rhombohedral InNZr2 [R3m] by LAK → calculated band gap 0.0 eV
monoclinic C2NbTaW [P2/m] by PBEsol → calculated band gap 0.0 eV
AlSiCN [P3m1], +1.2% biaxial strain in the (0001) plane by LDA → calculated band gap 3.4 eV
monoclinic Mo5Ta [C2/m] by HSE06 → calculated band gap 0.0 eV
monoclinic Cl5Fr2K3 [C2/m] by HSE06 → calculated band gap 5.7 eV
monoclinic Mg2Nb2Se7 [C2/m] by HISS+SOC → calculated band gap 1.0 eV
orthorhombic AgAuBaGe2 [F222] by HSE06 → calculated band gap 0.0 eV
K2GeH6 [P-3m1] by HSE06 → calculated band gap 1.6 eV
tetragonal CdLi2S4Sn [I-42m] by HSE06 → calculated band gap 3.1 eV [expt.: CdLi2S4Sn (Pmn21): optical gap = 3.26 eV (diffuse-reflectance spectroscopy)]
tetragonal Ag2MgPbSe4 [I-42m] by HSE06 (remark: doubtful) → calculated band gap 0.3 eV
CaAg3Ga [I4mm] by PBEsol+U → calculated band gap 0.0 eV
orthorhombic As2Co2La [Fmmm] by LDA → calculated band gap 0.0 eV